Calculated properties

P42/nmc-phase HfO2 whose cation sites are 6.25% Al and whose anion sites are 3.12% H (zero stress, one Hf30Al2O62H2 special quasirandom structure (SQS)) was studied in r2SCAN+rVV10, where its effective coordination number (ECN) of H equals 2.6 and its mean bond length at H sites equals 2.073 Å.